HfO2 (hafnium dioxide) in Pca2_1, no. 29, vacancy–Sc complex (VO–ScHf), charge +2, spin 1/2, on the O site with 3 Hf at a mean 2.10 Å, about C1 symmetry, nucleus: Hf with 7 O at 2.09 to 2.20 Å, 2.15 Å from the atom with the most spin by DD-PBE0 on HSE06 geometries (remark: the electron may be partly the host's own; the isotropic part lacks core polarization) -> isotropic ¹⁷⁷Hf hyperfine coupling a -19.1 MHz, axial ¹⁷⁷Hf hyperfine coupling b (A∥ = a + 2b) -0.76 MHz